* amorphous InGaZnO4 of low density (5.24 g/cm³), In atom (neighbours O at 1.98, 2.05, 2.11 and 2.20 Å; nearest metal Zn at 3.26 Å; 2.74 Å from the defect) at interstitial H (charge 0; as H on metal; nearest metals Zn at 1.8 Å, In at 2.7 Å, In at 3.0 Å, Zn at 3.4 Å and Zn at 3.5 Å): HSE06 on r2SCAN geometries (remark: a learned potential made the glass; this method's Ga and In couplings were 30 to 70% too small in two measured radicals; the isotropic part lacks core polarization; this form is never the stable one in HSE06) isotropic ¹¹⁵In hyperfine coupling -65.1 MHz, principal ¹¹⁵In hyperfine value (smallest in size) -63.8 MHz, principal ¹¹⁵In hyperfine value (middle in size) -64.5 MHz, principal ¹¹⁵In hyperfine value (largest in size) -66.9 MHz
* amorphous In-Ga-Zn oxide (In:Ga:Zn = 2:1:1), In atom (neighbours O at 2.05, 2.05, 2.10, 2.17 and 2.35 Å; nearest metal In at 3.29 Å; 4.83 Å from the defect) at an O vacancy (charge +1; the missing O was bonded to 3 In and 1 Ga; nearest metals In at 1.9 Å, Ga at 2.2 Å, In at 2.7 Å, In at 3.4 Å and In at 3.6 Å): HSE06 on r2SCAN geometries (remark: not checked against measurements; a learned potential made the glass; this method's Ga and In couplings were 30 to 70% too small in two measured radicals; the isotropic part lacks core polarization; this form is never the stable one in HSE06) isotropic ¹¹⁵In hyperfine coupling 136 MHz, principal ¹¹⁵In hyperfine value (smallest in size) 132 MHz, principal ¹¹⁵In hyperfine value (middle in size) 132 MHz, principal ¹¹⁵In hyperfine value (largest in size) 146 MHz